Calculated properties

B2GP-PLYP-D3(BJ)//ωB97X-D3(BJ) gives gaseous MnCp(C2Me2)(CO)⁻ (quartet, anion of: (2-butyne)(carbonyl)(cyclopentadienyl)manganese) (remark: a ground state's spin is unsure) an electronic energy of the doublet relative to the quartet of -0.37 eV.